Computed values

HSE06 + spin-orbit coupling run on K2C2O4·H2O [No. 15], conduction electrons (remark: The electrons are so heavy that they may hop rather than move in bands, which the calculation assumes) finished: Seebeck coefficient S at T = 300 K and doping concentration 1e+18 cm⁻³ = -741 uV/K, Seebeck coefficient S at T = 300 K and doping concentration 1e+19 cm⁻³ = -543 uV/K, Seebeck coefficient S at T = 300 K and doping concentration 1e+20 cm⁻³ = -344 uV/K, Seebeck coefficient S at T = 300 K and doping concentration 1e+21 cm⁻³ = -143 uV/K